{"compound": "AlGaMgO4", "space_group": "P4_122", "method": "hybrid DFT (HSE06)", "calculated band gap [eV]": 5.87}
{"compound": "Ga2YLuBa4O10", "space_group": "P-1", "method": "DFT (r2SCAN)", "shear modulus [GPa]": 46, "Young modulus [GPa]": 117}
{"compound": "ZrHfO (111)", "space_group": "P2_1/c", "method": "DFT (r2SCAN)", "work function φ [eV]": 3.11}
{"compound": "TaMoCN", "space_group": "P3m1", "system": "spin-orbit: if heavy", "method": "the Boltzmann equation for a metal (r2SCAN, scaled by Ziman's formula, with PBEsol's spin-orbit correction)", "electron-phonon resistivity at 77 K in the Ziman approximation [μΩ-cm]": 2.41}
{"compound": "OsCo2Ge4", "space_group": "I4_1/a", "method": "DFT (r2SCAN)", "shear modulus [GPa]": 94, "Young modulus [GPa]": 240}
{"compound": "PtGeO4", "space_group": "P2/m", "method": "DFT (r2SCAN)", "bulk elastic modulus [GPa]": 249}
{"compound": "Sn2PbBaO6", "space_group": "R3", "method": "DD-r2SCANH with spin-orbit coupling", "calculated band gap [eV]": 3.51}
{"compound": "SbCl2F", "space_group": "Pnma", "method": "HSE06+D3", "total magnetic moment per atom [μB per atom]": 0.00}